First-principles data

crystal  symmetry  case  theory  theoretical band-gap energy [eV]  measured
cubic perovskite TaKO₃  -  -  GW (G₀W₀@PBE)  3.42  band gap 3.5 eV (perovskite, approximate)
Li2TaNbO6  R-3  +1% biaxial strain in the (0001) plane  PBE  2.78  -
orthorhombic In₃Au₃Zr₂  Amm2  -  r2SCAN  0.00  -
zinc-blende AlP  -  -  GW (G₀W₀@PBEsol)  2.32  band gap 2.43 eV (zinc blende, 298 K)
rhombohedral Al₂YLaO₆  R32  -  GW (G₀W₀@PBE)  6.92  -
tetragonal InRbS₂  I4̄2d  4.5 GPa  LDA  1.76  -
monoclinic SnSiO₄  Pc  (001) biaxial strain, ε = +3%  HSE06@PBE  5.00  -
Sn2SeTe3  P3m1  -  PBE+D3(BJ)  0.00  -